Simulation summary

Co(Me-amd)2 adsorbed on Si-terminated CoSi2(111) precovered with 5.4 CH3 per nm² (1.49 nm² cell, Me-amd: N,N'-dimethylacetamidinate) was studied in RPBE//rev-vdW-DF2 (remark: the same calculation in rev-vdW-DF2 missed its lab check on clean surfaces; the surface itself rearranges; an adsorbed state may be short-lived), where its adsorption energy ΔE<sub>ads</sub> (exothermic negative) equals 0.82 eV and its E<sub>ads</sub> − E<sub>ads</sub>(clean surface), positive if weaker equals 2.61 eV. cubic SrTiO<sub>3</sub> (Pm-3m) with Ta/(Ta+Ti) = 6.25% (1.0×10²¹ cm⁻³) (periodically repeated neutral dopants, lattice constants fixed at the undoped r2SCAN values, no SOC) was studied in TASK on r2SCAN geometries (remark: the same calculation in HSE06 missed its lab check; forms that distort the whole host were lower), where its Fermi level position above the VBM equals 2.996 eV, its optical effective mass of the conduction electrons equals 0.751 m_e and its plasma energy E<sub>p</sub> without background dielectric screening equals 1.39 eV. One phosphorus atom captured by a single vacancy in cobalt (Fm-3m) (ferromagnetic, equilibrium vacancy concentration, PH<sub>3</sub> and H<sub>2</sub> at 1 bar each, assuming no compound formation) was studied in RPBE (remark: not checked against measurements; beyond the dilute limit, so only a formal value), where its log₁₀ solubility of P (P/host atomic ratio) at 100 °C equals 6.6, its log₁₀ solubility of P (P/host atomic ratio) at 400 °C equals 4.4 and its log₁₀ solubility of P (P/host atomic ratio) at 800 °C equals 3.5. Cu on Ga's site next to Ga on As's site in zinc-blende GaAs (F-43m) (in its lowest form at each charge) was studied in HSE06 (remark: the spin is unsure; it may have changed its form), where its ΔE<sub>f</sub> at -2% biaxial strain in the (001) plane, lowest-energy defect orientation, q = 0 equals -83 meV. An O atom (bonded to 2 Ga and 1 Zn; 2.64 Å from the defect) at an O vacancy (charge 0; the missing O was bonded to 2 Ga and 1 Zn; nearest metals Zn at 1.5 Å, Ga at 1.6 Å, Ga at 1.8 Å, Ga at 3.1 Å and Ga at 3.3 Å) in amorphous GaZnO_x (Ga/Zn = 2/1) was studied in HSE06 on r2SCAN geometries (remark: such values missed their lab check; a learned potential made the glass), where its ¹⁷O C_Q equals -5.89 MHz. Within r²SCAN, P<sub>N</sub>–P<sub>N</sub> in wurtzite gallium(III) nitride (P6<sub>3</sub>mc) (charge +2, Cs symmetry, local vibrational mode: the 2nd highest of 4, in a phonon gap) is found to have a fractional contribution to the mode kinetic energy from one P neighbor 2.33 Å from the defect's P of 0.41, a fractional contribution of the defect's phosphorus atom to the kinetic energy of the mode of 0.38, a fraction of the mode's kinetic energy on a nearby Ga atom of 0.07, a fraction of the mode's kinetic energy on a Ga atom 2.25 Å from the defect's P atom of 0.06, a fraction of the mode's kinetic energy on a Ga atom 2.26 Å from the defect's P atom of 0.03 and a tilt of the defect P atom's oscillation direction away from the c-axis of 42 degrees. The band of the C-C stretch of CH bonded to two C and Hf (mixed with the bend of CH bonded to two C and Hf; C-C stretch of CH3 bonded to C; the 3rd highest in wavenumber of 3 such; 2 modes per cell) at the reacting site after the step O-H* + Hf(MeCp)2Me(OMe) → O-Hf(MeCp)2Me* + MeOH on hydroxylated α-cristobalite SiO<sub>2</sub>(101) (single silanols, 4.9 OH/nm²) (1.6 nm² supercell) was studied in r2SCAN+rVV10 (remark: the product may have lower forms), where its average interatomic distance in the bonds that stretch equals 1.414 Å, its Cartesian force constant of the bonded pair projected onto the bond axis equals 29.3 eV/Å² and its band composition (share of the assigned motion) equals 41 %. a silicon vacancy (V_Si) in the vicinity of the Si(001)-Al<sub>2</sub>O<sub>3</sub> interface (1.8 Å into the Si from interface 2, the lower (001) face of Si against Al2O3, at a site bonded to 4 Si) was studied in r²SCAN (remark: one site in one model; a nearby site is lower; a lower state of another sort isn't counted; the defect moves or rebonds away from this site; includes a wider rearrangement of the stack; the carrier is trapped on other atoms nearby; the same calculation in HSE06 missed its lab check), where its spacing of the (q/q−1) and (q+1/q) charge transition levels, U_eff = ε(q/q−1) − ε(q+1/q), at q = 0 equals 1.91 eV and its spacing of the (q/q−1) and (q+1/q) charge transition levels, U_eff = ε(q/q−1) − ε(q+1/q), at q = -1 equals 0.06 eV. Al on Hf's site next to a vacancy of O in monoclinic HfO2 (P21/c) (on the O site with 3 Hf neighbours at a mean 2.08 Å, net spin 1 μB at charge +2 and 0 μB at charge +1, in a metastable form at charge +1) was studied in DD-r2SCAN (remark: from an extrapolated curve; such barriers missed their lab check, and real ones can be far lower), where its Marcus activation energy for electron capture by the defect in charge state +2 equals 2.37 eV. Within transition-state theory on HSE06-D3(BJ)//r2SCAN+rVV10 with a CCSD(T) cluster correction, the reaction CH3* + H* → CH4(g) (recombinative desorption) at the two atoms of the upper terrace's last dimer (Si-CH3 and Si-H) on Si(001)-(2×1):H surface with SB steps of the rebonded type, bare only at the reaction site (surface cell area 4.73 nm²) (remark: r2SCAN+rVV10 missed its lab check on barriers; a bare dimer is flat rather than buckled in some state) is found to have a log k (base 10, s⁻¹), 400 °C of -9.3, a log k (base 10, s⁻¹), 600 °C of -4.1, a log k (base 10, s⁻¹), 800 °C of -0.8 and a log k (base 10, s⁻¹), 1000 °C of 1.4. Within B3LYP-D4/C-PCM, the first transition state in the aqueous cleavage of the Ge-Ge bond of Ge(OGeH3)(GeH3)2-GeH3 (a cluster model of germanium under its native oxide) by water (3 further explicit waters, in pure water, associative path; at this point: Ge-O forms and H transfer) is found to have a Ge–Ge distance to the leaving group of 2.592 Å, an absolute value of the imaginary frequency of 447 cm-1, a forming Ge–O bond distance of 1.973 Å and an angle between the incoming and leaving groups at the reaction center of 87 degrees. Within RPBE+D4, C diffusion along the coincidence interface of Ru(0001) with two sheets of graphene (matched at 13:16 surface cells, rotated by 13.9°, graphene strained by -1% and -1%) (remark: the same calculation in r2SCAN missed its lab check; an idealized interface; its electronic state is unsure; its dispersion energy is unsure) is found to have an energy of the segregated solute minus that at its most stable site in bulk Ru of -0.41 eV.